AlN(101̄0) with one NH₂ on each surface Al atom and one H on each surface N atom, Ti atom (in Cl3Ti; bonded to 3 Cl, and to 2 N of the surface) of the adsorbed product of the step N-H* + TiCl4 → N-TiCl3* + HCl, adsorption density 1.08 nm⁻² by r2SCAN+rVV10 (remark: the product may have lower forms) -> minimum bond distance r_min(Ti–Cl) 2.26 Å, distance from Ti to its farthest bonded Cl neighbor 2.45 Å, d_min(Ti_ads–N_surf) 1.70 Å, distance from Ti to the farthest surface N atom bonded to it 2.25 Å, Δz above the uppermost heavy atom of the adsorbate-free surface 1.2 Å